r2SCAN and r2SCAN+rVV10 predicts that KTlCl4 [I41/a] has a wavenumber of the highest-lying longitudinal polar phonon of 300 cm^-1.